Calculated properties

At the r²SCAN+D3(BJ)-ATM level, triclinic C10H8Br2Cl2N2Pd [No. 2] (under an applied pressure of 1 GPa) (remark: doubtful) shows a direction-averaged hole mass mh (harmonic mean) of 3.556 m₀.